{"formula": "Tl4VF7", "sg": "#12", "xc": "hybrid DFT (HSE06)", "calculated energy band gap [eV]": 3.5}
{"formula": "La4MgZn5", "sg": "#123", "xc": "DFT (r2SCAN)", "(ρλ)_max (worst transport axis) [×10⁻¹⁶ Ω m²]": 29.1, "current spin polarisation P [%]": -4}
{"formula": "Pd6AlSn", "sg": "#123", "xc": "DFT (r2SCAN)", "L* value": 85, "a*": -2, "CIELAB yellow-blue coordinate b*": 1, "C* value in CIELAB color space": 2}
{"formula": "Sr8Mn2FeN8", "sg": "#12", "xc": "DFT (r2SCAN)", "C11 [GPa]": 102, "C12 [GPa]": 38.5, "C13 [GPa]": 39.0, "C22 [GPa]": 144, "C23 [GPa]": 43.4, "C33 [GPa]": 114}